First-principles data

Task: estimate the HSE06 hybrid DFT result for AgBr6PRb2 (Fm-3m).
Answer: calculated band gap 0.96 eV

Task: estimate the r²SCAN+U result for TlFe(SO4)2 (R-3).
Answer: calculated band gap 2.37 eV